DFT results

amorphous InGaZnO4 of low density (5.24 g/cm³), Ga atom (bonded to 5 O; 3.71 Å from the defect) at interstitial H (charge +1; as a hydroxyl; nearest metals In at 2.6 Å, Zn at 2.6 Å, Ga at 2.7 Å, In at 2.8 Å and Zn at 2.8 Å) by LAK on r2SCAN geometries (remark: such values missed their lab check; a learned potential made the glass) => quadrupole coupling C_Q of ⁷¹Ga 9.6 MHz